Calculated properties

| Formula | Space group | Theory | Result |
|---|---|---|---|
| trigonal CsLiCeBr₆ | No. 163 | r2SCAN+rVV10 | shortest Li–Br distance 2.74 Å; shortest Ce–Br distance 2.78 Å; shortest Cs–Br distance 3.56 Å |
| orthorhombic Bi | No. 62 | r2SCAN+rVV10 | dNN(Bi–Bi) 3.06 Å |
| monoclinic Fe₂Pd₈Si | No. 12 | r²SCAN | shortest Pd–Si distance 2.42 Å; shortest Fe–Pd distance 2.46 Å |
| orthorhombic InOF | No. 59 | r2SCAN+rVV10 | shortest In–O distance 2.11 Å; shortest In–F distance 2.14 Å |
| VFeIrPt | Pmmm | r²SCAN | shortest Fe–Pt distance 2.66 Å; shortest V–Ir distance 2.66 Å |
| hexagonal Zr₆IrSb₂ | No. 189 | r²SCAN | shortest Zr–Ir distance 2.68 Å; shortest Zr–Sb distance 3.01 Å |
| triclinic C₁₅H₂₁NO₂ | No. 2 | r2SCAN+rVV10 | shortest H–O distance 0.99 Å; shortest H–N distance 1.01 Å; shortest C–H distance 1.08 Å; shortest C–O distance 1.24 Å; dNN(C–C) 1.39 Å |
| cubic NiRuGaAl | No. 216 | r²SCAN | shortest Ni–Al distance 2.54 Å; shortest Ni–Ga distance 2.54 Å; shortest Ru–Ga distance 2.54 Å |
| rhombohedral Y₈PSe₃S₄ | No. 166 | r²SCAN | shortest Y–S distance 2.73 Å; shortest Y–P distance 2.76 Å; shortest Y–Se distance 2.90 Å |
| tetragonal Ca₂Y₄Sb₃N₂ | No. 139 | r2SCAN+rVV10 | shortest Y–N distance 2.36 Å; shortest Ca–N distance 2.41 Å; shortest Y–Sb distance 3.16 Å; shortest Ca–Sb distance 3.22 Å |
| orthorhombic Sr₄InAl₃ | No. 25 | r²SCAN | dNN(Al–Al) 2.67 Å; shortest In–Al distance 2.78 Å; shortest Sr–Al distance 3.42 Å; shortest Sr–In distance 3.51 Å |
| orthorhombic Y₂NiPdAl₄ | No. 38 | r²SCAN | shortest Ni–Al distance 2.44 Å; shortest Pd–Al distance 2.54 Å; shortest Y–Ni distance 2.84 Å; shortest Y–Pd distance 2.87 Å |